La2BiAlO6 (C2/m) by MACE-MPA-0 (machine-learned potential) -> volume 14.0 Å³ per atom
La2Mn3Ir3Ge4 (P2/m) by DFT (PBEsol) -> energy of formation -0.50 eV per atom